formula  case  functional  remark  result
gaseous [LiI]2  -  PBE0-D3(BJ)  -  molecular dipole moment 0.00 D; HOMO level -7.09 eV; computed ε<sub>LUMO</sub> − ε<sub>HOMO</sub> 6.06 eV; zero-point vibrational energy (ZPVE) 10.1 kJ mol⁻¹; standard-state entropy at 298 K 332 J/(mol K); harmonic wavenumber of the strongest infrared band 438 cm^-1
gaseous Ge(dmap)2  dmap: 1-dimethylamino-2-propoxo  PBE0-D3(BJ)  -  molecular dipole moment 0.19 D; HOMO level -5.40 eV; computed ε<sub>LUMO</sub> − ε<sub>HOMO</sub> 5.21 eV; zero-point vibrational energy (ZPVE) 906.7 kJ mol⁻¹; standard-state entropy at 298 K 570 J/(mol K); harmonic wavenumber of the strongest infrared band 3001 cm^-1
gaseous W(NMe2)5  -  PBE0-D3(BJ)  -  molecular dipole moment 0.30 D; HOMO level -4.02 eV; computed ε<sub>LUMO</sub> − ε<sub>HOMO</sub> 2.96 eV; zero-point vibrational energy (ZPVE) 1080.8 kJ mol⁻¹; standard-state entropy at 298 K 664 J/(mol K); harmonic wavenumber of the strongest infrared band 2963 cm^-1
gaseous Rh(cod)(C5H5)  from the crystal with space group P21/c, 4 formula units per primitive cell, hypothetical packing copied from the Co analogue  rev-vdW-DF2  -  electric dipole moment 0.08 D; mean distance between bonded rhodium and carbon atoms 2.199 Å
an isolated pair of neutral Lu and Tl atoms  lowest electronic state found, positive if the Tl end is positive  scalar-relativistic r2SCAN  -  dipole moment function μ(R) at R = 1 Å -4.93 D; dipole moment function μ(R) at R = 1.1 Å -4.73 D; dipole moment function μ(R) at R = 1.2 Å -0.98 D; dipole moment function μ(R) at R = 1.3 Å -1.59 D; dipole moment function μ(R) at R = 1.4 Å -2.05 D; dipole moment function μ(R) at R = 1.5 Å -2.31 D
gaseous Zn(SiCl2CH3)(CH3)  -  ωB97X-D3(BJ)  -  electric dipole moment 2.68 D
free pair of neutral silver and tin atoms  lowest-energy state found, μ > 0 for Sn(δ+) polarity  scalar-relativistic r2SCAN  -  dipole moment function μ(R) at R = 2.4 Å -0.69 D
gaseous Be(NMe2)2  -  PBE0-D3(BJ)  -  molecular dipole moment 0.00 D; HOMO level -6.06 eV; computed ε<sub>LUMO</sub> − ε<sub>HOMO</sub> 5.78 eV; zero-point vibrational energy (ZPVE) 436.4 kJ mol⁻¹; standard-state entropy at 298 K 386 J/(mol K); harmonic wavenumber of the strongest infrared band 2969 cm^-1
an isolated pair of neutral Si and Rb atoms  lowest electronic state found, positive if the Rb end is positive  scalar-relativistic r2SCAN  -  dipole moment function μ(R) at R = 0.5 Å 1.49 D; dipole moment function μ(R) at R = 0.6 Å 3.10 D; dipole moment function μ(R) at R = 0.7 Å 4.33 D; dipole moment function μ(R) at R = 0.8 Å 4.35 D; dipole moment function μ(R) at R = 0.9 Å 4.70 D; dipole moment function μ(R) at R = 1 Å 4.28 D
gaseous MgEt2  name: diethylmagnesium  ωB97M-V without VV10//ωB97X-D3(BJ)  -  electric dipole moment 0.44 D
gaseous Mo(EtCp)(CO)2(NO)  -  PBE0-D3(BJ)  -  molecular dipole moment 4.10 D; HOMO level -6.31 eV; computed ε<sub>LUMO</sub> − ε<sub>HOMO</sub> 4.57 eV; zero-point vibrational energy (ZPVE) 437.1 kJ mol⁻¹; standard-state entropy at 298 K 500 J/(mol K); harmonic wavenumber of the strongest infrared band 1827 cm^-1
gaseous GaHF  name: fluorohydridogallium  ωB97M-V without VV10//ωB97X-D3(BJ)  -  electric dipole moment 2.39 D
gaseous IrCl2(NH2)  name: amidodichloroiridium  ωB97M-V without VV10//ωB97X-D3(BJ)  -  electric dipole moment 3.97 D
an isolated pair of neutral Mg and S atoms  lowest electronic state found, positive if the S end is positive  scalar-relativistic r2SCAN  -  dipole moment function μ(R) at R = 0.9 Å -1.23 D; dipole moment function μ(R) at R = 1 Å -1.31 D; dipole moment function μ(R) at R = 1.1 Å -1.68 D; dipole moment function μ(R) at R = 1.2 Å -2.40 D; dipole moment function μ(R) at R = 1.3 Å -3.35 D; dipole moment function μ(R) at R = 1.4 Å -4.34 D
gaseous Mo(O2CH)  name: (formato)molybdenum  ωB97M-V without VV10//ωB97X-D3(BJ)  -  electric dipole moment 2.63 D
gaseous Zn(C2H5)(dmap)  dmap: 1-dimethylamino-2-propoxide  PBE0-D3(BJ)  -  μ 3.77 D; HOMO energy -6.62 eV; computed HOMO–LUMO separation 6.25 eV; zero-point vibrational energy (ZPVE) 622.0 kJ mol⁻¹; S<sub>m</sub>° (T = 298 K) 481 J/(mol K)
gaseous MoCpMe2  name: (cyclopentadienyl)dimethylmolybdenum  ωB97M-V without VV10//ωB97X-D3(BJ)  a ground state's spin is unsure  electric dipole moment 3.00 D
gaseous Co(OAc)  name: (acetato)cobalt  ωB97M-V without VV10//ωB97X-D3(BJ)  -  electric dipole moment 2.03 D
gaseous Ru(C14H16) (C14H16 has SMILES CC(CCc1ccc[cH-]1)c1ccc[cH-]1)  from the crystal with space group P21/c, 4 formula units per primitive cell, hypothetical packing copied from the Fe analogue  rev-vdW-DF2  -  electric dipole moment 1.02 D; mean distance between bonded ruthenium and carbon atoms 2.175 Å
gaseous Hf(NMe2)3(NEtMe)  -  PBE0-D3(BJ)  -  molecular dipole moment 0.37 D; HOMO level -5.75 eV; computed ε<sub>LUMO</sub> − ε<sub>HOMO</sub> 5.47 eV; zero-point vibrational energy (ZPVE) 927.6 kJ mol⁻¹; standard-state entropy at 298 K 653 J/(mol K); harmonic wavenumber of the strongest infrared band 2962 cm^-1
gaseous MgCpBr  -  PBE0-D3(BJ)  -  molecular dipole moment 2.96 D; HOMO level -7.30 eV; computed ε<sub>LUMO</sub> − ε<sub>HOMO</sub> 6.42 eV; zero-point vibrational energy (ZPVE) 223.1 kJ mol⁻¹; standard-state entropy at 298 K 344 J/(mol K); harmonic wavenumber of the strongest infrared band 810 cm^-1
gaseous Mg(NCO)2  -  PBE0-D3(BJ)  -  molecular dipole moment 0.00 D; HOMO level -8.35 eV; computed ε<sub>LUMO</sub> − ε<sub>HOMO</sub> 6.67 eV; zero-point vibrational energy (ZPVE) 70.8 kJ mol⁻¹; standard-state entropy at 298 K 342 J/(mol K); harmonic wavenumber of the strongest infrared band 2352 cm^-1
gaseous ZnCl2(CO)  name: carbonyldichlorozinc  ωB97M-V without VV10//ωB97X-D3(BJ)  -  electric dipole moment 2.43 D
an isolated pair of neutral Cs and Au atoms  lowest electronic state found, positive if the Au end is positive  scalar-relativistic r2SCAN  -  dipole moment function μ(R) at R = 0.9 Å 0.98 D; dipole moment function μ(R) at R = 1 Å -2.22 D; dipole moment function μ(R) at R = 1.1 Å -3.95 D; dipole moment function μ(R) at R = 1.2 Å -4.81 D; dipole moment function μ(R) at R = 1.3 Å -5.24 D; dipole moment function μ(R) at R = 1.4 Å -5.47 D
gaseous SEt2  -  PBE0-D3(BJ)  -  molecular dipole moment 1.72 D; HOMO level -6.23 eV; computed ε<sub>LUMO</sub> − ε<sub>HOMO</sub> 6.01 eV; zero-point vibrational energy (ZPVE) 350.0 kJ mol⁻¹; standard-state entropy at 298 K 344 J/(mol K); harmonic wavenumber of the strongest infrared band 3117 cm^-1
gaseous Co(CO)(NO)(PF3)  name: carbonyl(nitrosyl)(trifluorophosphine)cobalt  ωB97M-V without VV10//ωB97X-D3(BJ)  spin-contaminated  electric dipole moment 1.89 D
gaseous [B(vinyl)3]2  -  PBE0-D3(BJ)  -  molecular dipole moment 0.05 D; HOMO level -7.43 eV; computed ε<sub>LUMO</sub> − ε<sub>HOMO</sub> 5.34 eV; zero-point vibrational energy (ZPVE) 697.6 kJ mol⁻¹; standard-state entropy at 298 K 585 J/(mol K); harmonic wavenumber of the strongest infrared band 1458 cm^-1
gaseous RuH(dmpd)  dmpd: 2,4-dimethylpentadienyl  ωB97X-D3(BJ)  -  electric dipole moment 3.11 D
free pair of neutral sodium and xenon atoms  lowest-energy state found, μ > 0 for Xe(δ+) polarity  scalar-relativistic r2SCAN  -  dipole moment function μ(R) at R = 0.2 Å 3.38 D; dipole moment function μ(R) at R = 0.25 Å 1.71 D; dipole moment function μ(R) at R = 0.3 Å 1.35 D; dipole moment function μ(R) at R = 0.4 Å -1.70 D; dipole moment function μ(R) at R = 0.45 Å -1.22 D; dipole moment function μ(R) at R = 0.5 Å -0.31 D
an isolated pair of neutral N and I atoms  lowest electronic state found, positive if the I end is positive  scalar-relativistic r2SCAN  -  dipole moment function μ(R) at R = 1.8 Å 2.11 D; dipole moment function μ(R) at R = 2 Å 1.60 D
an isolated pair of neutral B and Os atoms  lowest electronic state found, positive if the Os end is positive  scalar-relativistic r2SCAN  -  dipole moment function μ(R) at R = 0.2 Å -0.86 D; dipole moment function μ(R) at R = 0.25 Å -1.10 D; dipole moment function μ(R) at R = 0.3 Å -1.41 D; dipole moment function μ(R) at R = 0.35 Å -1.62 D; dipole moment function μ(R) at R = 0.4 Å -1.59 D; dipole moment function μ(R) at R = 0.45 Å -1.47 D
free pair of neutral molybdenum and iodine atoms  lowest-energy state found, μ > 0 for I(δ+) polarity  scalar-relativistic r2SCAN  -  dipole moment function μ(R) at R = 0.35 Å -2.93 D; dipole moment function μ(R) at R = 0.4 Å -3.98 D; dipole moment function μ(R) at R = 0.45 Å -3.68 D; dipole moment function μ(R) at R = 0.5 Å -3.58 D; dipole moment function μ(R) at R = 0.6 Å 0.39 D; dipole moment function μ(R) at R = 0.7 Å 1.72 D